DFT results

Task: estimate the r2SCAN result for an O atom (bonded to 1 In and 2 Ga; to 2 In and 2 Ga without the defect; 2.25 Å from the defect) at an O vacancy (charge +2; the missing O was bonded to 4 Ga; nearest metals Ga at 2.2 Å, Ga at 2.3 Å, Ga at 3.1 Å, Ga at 3.1 Å and Ga at 3.1 Å) in amorphous In-Ga oxide (In:Ga = 1:5) (remark: not checked against measurements; a learned potential made the glass; includes a lasting rearrangement of the glass; without the cell's charged background, about 0.2 eV higher per unit of positive charge; with the core hole its sign may differ).
Answer: initial-state O 1s binding-energy shift (relative to its element's mean in the defect-free film) 0.50 eV and initial-state O 1s binding-energy shift (relative to the same atom without the defect) 0.29 eV

Task: estimate the r2SCAN result for an O atom (bonded to 2 Ga; 2.62 Å from the defect) at an O vacancy holding two H (charge 0; as two H on metals; the missing O was bonded to 3 Ga; nearest metals Ga at 1.9 Å, Ga at 2.3 Å, Ga at 2.4 Å, Ga at 2.9 Å and Ga at 3.0 Å) in indium gallium oxide (amorphous, 1 In per 2 Ga) (remark: not checked against measurements; a learned potential made the glass; with the core hole its sign may differ).
Answer: initial-state O 1s binding-energy shift (relative to its element's mean in the defect-free film) -1.07 eV and initial-state O 1s binding-energy shift (relative to the same atom without the defect) -0.25 eV

Task: estimate the r2SCAN result for an O atom (bonded to 3 In and 1 Zn; 3.42 Å from the defect) at interstitial H (charge +1; as a hydroxyl; nearest metals Zn at 2.4 Å, In at 2.6 Å, In at 2.7 Å, In at 2.8 Å and Zn at 2.8 Å) in amorphous In-Zn oxide (In:Zn = 5:1) (remark: not checked against measurements; a learned potential made the glass; without the cell's charged background, about 0.2 eV higher per unit of positive charge; with the core hole its sign may differ).
Answer: initial-state O 1s binding-energy shift (relative to its element's mean in the defect-free film) 0.38 eV and initial-state O 1s binding-energy shift (relative to the same atom without the defect) 0.14 eV

Q: What does r2SCAN give for an O atom (bonded to 2 In, 1 Ga and 1 Zn; 3.07 Å from the defect) at an O vacancy with one H 2.1 Å away (charge -1; as H on metal; the missing O was bonded to 2 In, 1 Ga and 1 Zn; the metals nearest to the vacant site are In at 1.3 Å, In at 2.1 Å, Ga at 2.3 Å, Zn at 2.7 Å and Ga at 3.4 Å) in a-InGaZnO4 obtained at a quenching rate of 3 K ps⁻¹ (remark: not checked against measurements; a learned potential made the glass; metals trap two of the electrons, and in HSE06 such forms are almost never as stable as charge +1; without the cell's charged background, about 0.2 eV higher per unit of positive charge; with the core hole its sign may differ)?
A: The initial-state O 1s binding-energy shift (relative to its element's mean in the defect-free film) is -0.15 eV and the initial-state O 1s binding-energy shift (relative to the same atom without the defect) is -0.12 eV.

Task: estimate the r2SCAN result for an O atom (bonded to 1 In, 1 Ga and 2 Zn; 3.43 Å from the defect) at interstitial H (charge -1; as a hydroxyl; nearest metals Zn at 2.5 Å, Zn at 2.5 Å, Zn at 2.7 Å, Ga at 2.8 Å and In at 3.1 Å) in amorphous In-Ga-Zn oxide (In:Ga:Zn = 1:1:2) (remark: not checked against measurements; a learned potential made the glass; it may ionize in a larger cell; metals trap two of the electrons, and in HSE06 such forms are almost never as stable as charge +1; includes a lasting rearrangement of the glass; without the cell's charged background, about 0.2 eV higher per unit of positive charge; with the core hole its sign may differ).
Answer: initial-state O 1s binding-energy shift (relative to its element's mean in the defect-free film) -0.41 eV and initial-state O 1s binding-energy shift (relative to the same atom without the defect) -0.49 eV

Task: estimate the r2SCAN result for an O atom (bonded to 2 Ga and 1 Zn; 3.02 Å from the defect) (the higher in shift of 2 such) at an O vacancy holding two H (charge 0; as two H on metals; the missing O was bonded to 2 Ga and 1 Zn; nearest metals Ga at 1.8 Å, Ga at 2.1 Å, Zn at 2.1 Å, Ga at 3.5 Å and Zn at 3.7 Å) in gallium zinc oxide (amorphous, 1 Ga per 1 Zn) (remark: not checked against measurements; a learned potential made the glass; with the core hole its sign may differ).
Answer: initial-state O 1s binding-energy shift (relative to its element's mean in the defect-free film) 0.25 eV and initial-state O 1s binding-energy shift (relative to the same atom without the defect) 0.07 eV

Q: What does r2SCAN give for an O atom (bonded to 3 In and 1 Zn; 3.01 Å from the defect) at interstitial H (charge +1; as a hydroxyl; nearest metals Ga at 2.4 Å, Zn at 2.4 Å, Zn at 2.6 Å, In at 2.6 Å and In at 2.7 Å) in amorphous 3:2:1 indium-gallium-zinc oxide (remark: not checked against measurements; a learned potential made the glass; without the cell's charged background, about 0.2 eV higher per unit of positive charge; with the core hole its sign may differ)?
A: The initial-state O 1s binding-energy shift (relative to its element's mean in the defect-free film) is 0.07 eV and the initial-state O 1s binding-energy shift (relative to the same atom without the defect) is 0.35 eV.

Q: What does r2SCAN give for an O atom (bonded to 3 Ga; 3.96 Å from the defect) at an O vacancy (charge +2; the missing O was bonded to 3 Ga; nearest metals Ga at 1.6 Å, Ga at 2.1 Å, Ga at 2.2 Å, Ga at 3.1 Å and Ga at 3.3 Å) in amorphous Ga2O3 (remark: not checked against measurements; a learned potential made the glass; includes a lasting rearrangement of the glass; without the cell's charged background, about 0.2 eV higher per unit of positive charge; with the core hole its sign may differ)?
A: The initial-state O 1s binding-energy shift (relative to its element's mean in the defect-free film) is 0.08 eV and the initial-state O 1s binding-energy shift (relative to the same atom without the defect) is -0.17 eV.

Task: estimate the r2SCAN result for an O atom (bonded to 2 In and 1 Ga; 3.80 Å from the defect) at an O vacancy holding one H (charge +1; as H on metal; the missing O was bonded to 3 Ga; nearest metals Ga at 1.7 Å, Ga at 2.0 Å, Ga at 2.3 Å, Ga at 3.3 Å and In at 3.5 Å) in indium gallium oxide (amorphous, 1 In per 1 Ga) (remark: not checked against measurements; a learned potential made the glass; without the cell's charged background, about 0.2 eV higher per unit of positive charge; with the core hole its sign may differ).
Answer: initial-state O 1s binding-energy shift (relative to its element's mean in the defect-free film) -0.04 eV and initial-state O 1s binding-energy shift (relative to the same atom without the defect) -0.04 eV

Task: estimate the r2SCAN result for an O atom (bonded to 4 Zn; 3.95 Å from the defect) at interstitial H (charge +1; as a hydroxyl; nearest metals Zn at 2.4 Å, Zn at 2.4 Å, Zn at 2.6 Å, Zn at 2.6 Å and In at 2.7 Å) in indium zinc oxide (amorphous, 1 In per 5 Zn) (remark: not checked against measurements; a learned potential made the glass; without the cell's charged background, about 0.2 eV higher per unit of positive charge; with the core hole its sign may differ).
Answer: initial-state O 1s binding-energy shift (relative to its element's mean in the defect-free film) -0.16 eV and initial-state O 1s binding-energy shift (relative to the same atom without the defect) 0.06 eV

Q: What does r2SCAN give for an O atom (bonded to 3 In and 1 Ga; 3.52 Å from the defect) at an O vacancy holding one H (charge -1; as H on metal; the missing O was bonded to 1 In and 2 Ga; nearest metals In at 1.8 Å, Ga at 1.8 Å, Ga at 2.4 Å, Zn at 2.8 Å and In at 2.9 Å) in amorphous 2:3:1 indium-gallium-zinc oxide (remark: not checked against measurements; a learned potential made the glass; metals trap two of the electrons, and in HSE06 such forms are almost never as stable as charge +1; without the cell's charged background, about 0.2 eV higher per unit of positive charge; with the core hole its sign may differ)?
A: The initial-state O 1s binding-energy shift (relative to its element's mean in the defect-free film) is -0.42 eV and the initial-state O 1s binding-energy shift (relative to the same atom without the defect) is -0.33 eV.

Task: estimate the r2SCAN result for an O atom (neighbours Zn at 1.97 Å (which has 4 O), In at 2.14 Å (5 O), Zn at 2.20 Å (4 O), In at 2.29 Å (6 O)) in amorphous 2:1:3 indium-gallium-zinc oxide (melt-quench model no. 4, without defects) (remark: not checked against measurements; a learned potential made the glass).
Answer: initial-state O 1s binding-energy shift (relative to its element's mean in the defect-free film) -0.30 eV

Task: estimate the r2SCAN result for an O atom (bonded to 2 In and 2 Zn; 2.77 Å from the defect) at interstitial H (charge -1; as a hydroxyl; nearest metals Zn at 2.5 Å, Zn at 2.5 Å, In at 2.7 Å, In at 2.9 Å and Zn at 3.0 Å) in indium zinc oxide (amorphous, 1 In per 2 Zn) (remark: not checked against measurements; a learned potential made the glass; it may ionize in a larger cell; metals trap two of the electrons, and in HSE06 such forms are almost never as stable as charge +1; includes a lasting rearrangement of the glass; without the cell's charged background, about 0.2 eV higher per unit of positive charge; with the core hole its sign may differ).
Answer: initial-state O 1s binding-energy shift (relative to its element's mean in the defect-free film) -0.23 eV and initial-state O 1s binding-energy shift (relative to the same atom without the defect) -0.11 eV

Task: estimate the r2SCAN result for an O atom (bonded to 1 In, 2 Ga and 1 Zn; to 1 In, 1 Ga and 2 Zn without the defect; 3.83 Å from the defect) at interstitial H (charge -1; as a hydroxyl; nearest metals Zn at 2.3 Å, Zn at 2.3 Å, Zn at 2.6 Å, Zn at 2.7 Å and In at 2.8 Å) in amorphous In-Ga-Zn oxide (In:Ga:Zn = 1:3:6) (remark: not checked against measurements; a learned potential made the glass; metals trap two of the electrons, and in HSE06 such forms are almost never as stable as charge +1; without the cell's charged background, about 0.2 eV higher per unit of positive charge; with the core hole its sign may differ).
Answer: initial-state O 1s binding-energy shift (relative to its element's mean in the defect-free film) -0.58 eV and initial-state O 1s binding-energy shift (relative to the same atom without the defect) -0.48 eV

Q: What does r2SCAN give for an O atom (bonded to 2 In and 2 Zn; 2.53 Å from the defect) at an O vacancy holding one H (charge -1; as H on metal; the missing O was bonded to 3 In and 1 Zn; nearest metals Zn at 1.7 Å, In at 1.9 Å, In at 2.7 Å, Zn at 3.1 Å and In at 3.2 Å) in amorphous In-Ga-Zn oxide (In:Ga:Zn = 5:1:6) (remark: not checked against measurements; a learned potential made the glass; metals trap two of the electrons, and in HSE06 such forms are almost never as stable as charge +1; without the cell's charged background, about 0.2 eV higher per unit of positive charge; with the core hole its sign may differ)?
A: The initial-state O 1s binding-energy shift (relative to its element's mean in the defect-free film) is -0.50 eV and the initial-state O 1s binding-energy shift (relative to the same atom without the defect) is -0.04 eV.

Q: What does r2SCAN give for an O atom (bonded to 3 In and 1 Zn; 3.05 Å from the defect) at an O vacancy holding one H (charge +1; as H on metal; the missing O was bonded to 3 In; nearest metals In at 1.9 Å, In at 2.3 Å, In at 2.6 Å, Zn at 3.3 Å and Zn at 3.3 Å) in amorphous In-Zn oxide (In:Zn = 1:1) (remark: not checked against measurements; a learned potential made the glass; includes a lasting rearrangement of the glass; without the cell's charged background, about 0.2 eV higher per unit of positive charge; with the core hole its sign may differ)?
A: The initial-state O 1s binding-energy shift (relative to its element's mean in the defect-free film) is 0.17 eV and the initial-state O 1s binding-energy shift (relative to the same atom without the defect) is -0.12 eV.

Q: What does r2SCAN give for an O atom (bonded to 1 Ga and 2 Zn; 2.96 Å from the defect) at an O vacancy (charge +2; the missing O was bonded to 4 Zn; nearest metals Zn at 1.9 Å, Zn at 2.0 Å, Zn at 2.2 Å, Zn at 2.5 Å and Zn at 3.4 Å) in amorphous 1:1:4 indium-gallium-zinc oxide (remark: not checked against measurements; a learned potential made the glass; includes a lasting rearrangement of the glass; without the cell's charged background, about 0.2 eV higher per unit of positive charge; with the core hole its sign may differ)?
A: The initial-state O 1s binding-energy shift (relative to its element's mean in the defect-free film) is 0.48 eV and the initial-state O 1s binding-energy shift (relative to the same atom without the defect) is 0.53 eV.

Q: What does r2SCAN give for an O atom (bonded to 1 In and 2 Ga; 2.75 Å from the defect) at an O vacancy holding one H (charge +1; as H on metal; the missing O was bonded to 1 In and 2 Ga; nearest metals Ga at 1.8 Å, Ga at 2.0 Å, In at 2.6 Å, In at 3.3 Å and In at 3.3 Å) in indium gallium oxide (amorphous, 2 In per 1 Ga) (remark: not checked against measurements; a learned potential made the glass; without the cell's charged background, about 0.2 eV higher per unit of positive charge; with the core hole its sign may differ)?
A: The initial-state O 1s binding-energy shift (relative to its element's mean in the defect-free film) is -0.22 eV and the initial-state O 1s binding-energy shift (relative to the same atom without the defect) is 0.05 eV.

Q: What does r2SCAN give for an O atom (bonded to 1 Ga and 2 Zn; 2.35 Å from the defect) at an O vacancy holding two H (charge 0; as two H on metals; the missing O was bonded to 2 Ga and 2 Zn; nearest metals Zn at 1.7 Å, Ga at 2.0 Å, Ga at 2.2 Å, Zn at 2.4 Å and Zn at 3.5 Å) in gallium zinc oxide (amorphous, 2 Ga per 1 Zn) (remark: not checked against measurements; a learned potential made the glass; with the core hole its sign may differ)?
A: The initial-state O 1s binding-energy shift (relative to its element's mean in the defect-free film) is -0.21 eV and the initial-state O 1s binding-energy shift (relative to the same atom without the defect) is 0.38 eV.

Task: estimate the r2SCAN result for an O atom (bonded to 3 In and 1 Ga; 3.28 Å from the defect) at interstitial H (charge -1; as a hydroxyl; nearest metals Ga at 2.5 Å, In at 2.7 Å, Ga at 2.7 Å, In at 2.9 Å and Ga at 3.1 Å) in amorphous In-Ga-Zn oxide (In:Ga:Zn = 3:1:1) (remark: not checked against measurements; a learned potential made the glass; it may ionize in a larger cell; metals trap two of the electrons, and in HSE06 such forms are almost never as stable as charge +1; includes a lasting rearrangement of the glass; without the cell's charged background, about 0.2 eV higher per unit of positive charge; with the core hole its sign may differ).
Answer: initial-state O 1s binding-energy shift (relative to its element's mean in the defect-free film) -0.15 eV and initial-state O 1s binding-energy shift (relative to the same atom without the defect) 0.14 eV

Q: What does r2SCAN give for an O atom (neighbours Ga at 1.88 Å (which has 5 O), Zn at 1.95 Å (4 O), Zn at 2.00 Å (4 O), In at 2.42 Å (6 O)) in amorphous 1:4:1 indium-gallium-zinc oxide (melt-quench model no. 3, without defects) (remark: not checked against measurements; a learned potential made the glass)?
A: The initial-state O 1s binding-energy shift (relative to its element's mean in the defect-free film) is -0.37 eV.

Task: estimate the r2SCAN result for an O atom (bonded to 3 Ga; to 4 Ga without the defect; 3.94 Å from the defect) at two interstitial H from a split H2 (charge 0; as one H on metal and a hydroxyl; the metals nearest to either H are Ga at 1.6 Å, Ga at 2.4 Å, Ga at 2.5 Å, Zn at 2.8 Å and Ga at 3.0 Å) in gallium zinc oxide (amorphous, 5 Ga per 1 Zn) (remark: not checked against measurements; a learned potential made the glass; with the core hole its sign may differ).
Answer: initial-state O 1s binding-energy shift (relative to its element's mean in the defect-free film) -0.25 eV and initial-state O 1s binding-energy shift (relative to the same atom without the defect) -0.52 eV

Task: estimate the r2SCAN result for an O atom (bonded to 1 In, 1 Ga and 3 Zn; 2.93 Å from the defect) at interstitial H (charge -1; as H on metal; nearest metals Zn at 1.6 Å, Zn at 1.8 Å, Zn at 2.9 Å, In at 3.3 Å and Ga at 3.5 Å) in amorphous 1:2:1 indium-gallium-zinc oxide (remark: not checked against measurements; a learned potential made the glass; usually not the lowest form at this charge; includes a lasting rearrangement of the glass; without the cell's charged background, about 0.2 eV higher per unit of positive charge; with the core hole its sign may differ).
Answer: initial-state O 1s binding-energy shift (relative to its element's mean in the defect-free film) 0.00 eV and initial-state O 1s binding-energy shift (relative to the same atom without the defect) -0.23 eV

Q: What does r2SCAN give for an O atom (bonded to 1 In and 3 Zn; 3.28 Å from the defect) (the lower in shift of 2 such) at an O vacancy with one H 3.7 Å away (charge -1; as H on metal; the missing O was bonded to 4 Zn; the metals nearest to the vacant site are Zn at 1.3 Å, Zn at 1.7 Å, Zn at 1.7 Å, Zn at 2.8 Å and In at 3.3 Å) in indium zinc oxide (amorphous, 1 In per 3 Zn) (remark: not checked against measurements; a learned potential made the glass; it may ionize in a larger cell; metals trap two of the electrons, and in HSE06 such forms are almost never as stable as charge +1; includes a lasting rearrangement of the glass; without the cell's charged background, about 0.2 eV higher per unit of positive charge; with the core hole its sign may differ)?
A: The initial-state O 1s binding-energy shift (relative to its element's mean in the defect-free film) is -0.46 eV and the initial-state O 1s binding-energy shift (relative to the same atom without the defect) is -0.08 eV.